DFT results

MACE-MPA-0 (machine-learned potential) run on NbRu2 (Fd-3m) finished: bulk modulus = 216 GPa
PET-OMat-S (machine-learned potential) run on PtAg5 (P-62m) finished: bulk modulus = 107 GPa
HISS run on Ru2CoAl3 (Cmmm) finished: bulk modulus = 224 GPa
PBEsol run on Ba3GaO (Pm-3m) finished: bulk modulus = 37 GPa